First-principles data

## ScRh2PtB (P4/mmm, #123)
HSE06 hybrid DFT results
density of states within about 0.2 eV of the Fermi level: 0.032 states/eV per atom